Simulation summary

GFN1-xTB (tight binding) predicts that a neutral Ti vacancy defect (site 2 of 3) in Ti<sub>2</sub>Se<sub>3</sub> (R-3) (30-atom simulation cell) (remark: doubtful: it relaxed to a cell whose proportions differ from the given one's by over 8%) has an electronic density of states near the Fermi level (within about 0.4 eV) of 2.418 states/eV per atom. rSCAN predicts that NbCrMo (Imma) has an electronic density of states near the Fermi level (within about 0.4 eV) of 1.068 states/eV per atom. LDA gives P at the N position in hexagonal nickel nitride (1 in every 6 substituted) an electronic density of states near the Fermi level (within about 0.4 eV) of 0.686 states/eV per atom. HSE12s gives Hf<sub>4</sub>FeSi (P4/mcc) an electronic density of states near the Fermi level (within about 0.4 eV) of 0.746 states/eV per atom. TM predicts that neutral Co on the Nb site in Nb<sub>2</sub>Cr<sub>3</sub>Co (R-3m) (24-atom simulation cell) has an electronic density of states near the Fermi level (within about 0.4 eV) of 1.164 states/eV per atom, a DOS spin polarization near E<sub>F</sub> of -2.08 %, a net spin magnetic moment per cell of 7.377 μB and a maximum atom-resolved spin moment of 1.360 μB. PBEsol gives Sr<sub>2</sub>InAs<sub>2</sub> (Cc) an electronic density of states near the Fermi level (within about 0.4 eV) of 0.291 states/eV per atom. PBEsol gives Fe at the Ru position in TaRuCoZn (F-43m) (1 in every 8 substituted) an electronic density of states near the Fermi level (within about 0.4 eV) of 0.304 states/eV per atom. optB86b-vdW+U predicts that spinel Mg<sub>2</sub>VO<sub>4</sub> has an electronic density of states near the Fermi level (within about 0.4 eV) of 0.351 states/eV per atom, a DOS spin polarization near E<sub>F</sub> of 100 % and a maximum atom-resolved spin moment of 1.113 μB.